Relaxed structures from a DFT study of Cu substituting for Co at the Σ3 (112)[1-10] symmetric tilt grain boundary in fluorite CoSi2

They can include metastable forms and reference structures, such as a clean host or a free molecule. Learned potentials proposed many of the starting structures, and made any amorphous part.

A bicrystal and its third vector (Co65CuSi132), relaxed in r2SCAN:
198
Lattice="11.276 0 0 0 9.2068 0.0024 0 0.0064 24.1572" pbc="T T T"
Si 2.817 0.901 0.002
Si 6.576 0.899 0.001
Si 10.333 0.899 0.001
Si 0.938 2.676 0.968
Si 4.695 2.676 0.968
Si 8.455 2.673 0.969
Co 8.455 4.949 1.144
Co 0.937 4.952 1.142
Co 4.696 4.952 1.142
Si 0.938 7.265 1.175
Si 4.695 7.265 1.175
Si 8.455 7.263 1.174
Co 2.817 1.863 2.002
Co 6.574 1.861 2.001
Co 10.335 1.861 2.001
Si 2.817 8.731 2.094
Si 6.575 8.73 2.093
Si 10.334 8.73 2.093
Si 2.817 4.188 2.208
Si 6.574 4.187 2.208
Si 10.335 4.187 2.208
Si 0.938 1.142 3.193
Si 4.695 1.142 3.193
Si 8.455 1.142 3.19
Co 0.937 8.063 3.248
Co 4.696 8.063 3.248
Co 8.455 8.062 3.247
Si 0.938 5.727 3.267
Si 4.695 5.727 3.267
Si 8.455 5.726 3.268
Si 2.817 2.637 4.253
Si 6.574 2.635 4.252
Si 10.336 2.635 4.252
Co 2.817 4.954 4.348
Co 6.574 4.952 4.346
Co 10.336 4.952 4.346
Si 2.817 7.266 4.35
Si 6.575 7.264 4.347
Si 10.334 7.264 4.347
Co 8.455 1.893 5.346
Co 0.94 1.895 5.351
Co 4.694 1.895 5.351
Si 0.938 4.195 5.424
Si 4.695 4.195 5.424
Si 8.455 4.193 5.415
Si 0.937 8.793 5.417
Si 4.696 8.793 5.417
Si 8.455 8.792 5.417
Si 2.817 1.127 6.449
Si 6.574 1.124 6.437
Si 10.335 1.124 6.437
Si 2.817 5.727 6.512
Si 6.57 5.726 6.51
Si 10.339 5.726 6.51
Co 2.817 8.03 6.52
Co 6.575 8.027 6.519
Co 10.334 8.027 6.519
Si 0.943 2.655 7.534
Si 4.691 2.655 7.534
Si 8.455 2.664 7.521
Co 0.942 4.963 7.61
Co 4.692 4.963 7.61
Co 8.455 4.971 7.594
Si 0.938 7.256 7.601
Si 4.695 7.256 7.601
Si 8.455 7.265 7.609
Co 2.817 1.878 8.633
Co 6.574 1.884 8.607
Co 10.335 1.884 8.607
Si 2.817 4.175 8.671
Si 6.578 4.177 8.657
Si 10.331 4.177 8.657
Si 2.817 8.778 8.662
Si 6.572 8.784 8.657
Si 10.337 8.784 8.657
Si 8.455 1.121 9.623
Si 0.932 1.106 9.662
Si 4.701 1.106 9.662
Si 8.455 5.656 9.747
Si 0.93 5.636 9.772
Si 4.703 5.636 9.772
Co 0.933 8.023 9.833
Co 4.7 8.024 9.833
Co 8.455 8.058 9.853
Si 2.817 7.159 10.692
Si 6.578 7.157 10.698
Si 10.331 7.157 10.698
Si 2.817 2.503 10.796
Si 6.586 2.495 10.779
Si 10.323 2.495 10.779
Co 2.817 4.866 10.9
Co 6.604 4.87 10.869
Co 10.306 4.87 10.869
Co 8.454 1.473 11.919
Si 0.909 3.918 11.858
Si 4.724 3.918 11.858
Si 8.455 3.864 11.95
Co 0.924 1.549 11.956
Co 4.709 1.548 11.956
Si 8.455 8.304 12.086
Si 0.926 8.363 12.058
Si 4.707 8.363 12.058
Si 6.586 6.551 13.041
Si 10.323 6.552 13.041
Si 2.817 6.665 13.029
Si 2.817 1.877 13.235
Cu 2.816 4.324 13.247
Co 6.563 4.268 13.217
Co 10.346 4.268 13.217
Si 6.601 1.955 13.253
Si 10.308 1.955 13.253
Co 8.455 7.348 14.089
Co 0.935 7.37 14.072
Co 4.698 7.37 14.072
Si 0.922 0.494 14.179
Si 4.712 0.494 14.179
Si 8.455 0.48 14.173
Si 8.455 5.023 14.283
Si 0.85 5.08 14.317
Si 4.783 5.079 14.317
Co 2.817 1.165 15.327
Co 6.581 1.161 15.329
Co 10.328 1.161 15.329
Si 2.817 8.089 15.284
Si 6.579 8.079 15.278
Si 10.33 8.079 15.278
Si 2.817 3.468 15.401
Si 6.586 3.49 15.35
Si 10.323 3.49 15.35
Si 0.935 6.597 16.345
Si 4.698 6.597 16.345
Si 8.455 6.582 16.341
Si 0.926 1.951 16.44
Si 4.707 1.951 16.44
Si 8.455 1.957 16.438
Co 0.943 4.27 16.414
Co 4.69 4.27 16.414
Co 8.455 4.268 16.429
Co 2.817 7.332 17.432
Co 6.575 7.33 17.436
Co 10.334 7.33 17.436
Si 2.817 0.434 17.502
Si 6.578 0.43 17.504
Si 10.332 0.43 17.504
Si 2.817 5.033 17.516
Si 6.573 5.027 17.504
Si 10.336 5.027 17.504
Si 0.938 8.1 18.529
Si 4.696 8.1 18.53
Si 8.455 8.097 18.529
Co 0.936 1.195 18.606
Co 4.697 1.195 18.606
Co 8.455 1.195 18.609
Si 0.938 3.499 18.587
Si 4.695 3.499 18.587
Si 8.455 3.496 18.594
Si 2.817 6.56 19.614
Si 6.576 6.558 19.613
Si 10.333 6.558 19.613
Si 2.817 1.962 19.695
Si 6.575 1.962 19.695
Si 10.334 1.962 19.695
Co 2.817 4.254 19.688
Co 6.573 4.253 19.686
Co 10.336 4.253 19.686
Si 0.937 0.438 20.746
Si 4.696 0.438 20.746
Si 8.455 0.437 20.746
Si 0.938 5.043 20.749
Si 4.695 5.043 20.749
Si 8.455 5.042 20.747
Co 0.937 7.335 20.698
Co 4.697 7.335 20.698
Co 8.455 7.335 20.699
Si 2.817 8.107 21.725
Si 6.575 8.107 21.727
Si 10.334 8.107 21.727
Si 2.817 3.582 21.849
Si 6.575 3.583 21.848
Si 10.334 3.583 21.848
Co 2.817 1.18 21.932
Co 6.575 1.181 21.931
Co 10.334 1.181 21.931
Si 0.938 2.065 22.784
Si 4.696 2.065 22.784
Si 8.455 2.065 22.784
Si 0.937 6.724 22.874
Si 4.697 6.724 22.874
Si 8.455 6.723 22.874
Co 0.937 4.351 22.964
Co 4.696 4.351 22.964
Co 8.455 4.351 22.963
Si 2.817 5.332 24.004
Si 6.576 5.331 24.004
Si 10.333 5.331 24.004
Co 2.817 7.719 24.015
Co 6.575 7.717 24.016
Co 10.334 7.717 24.016
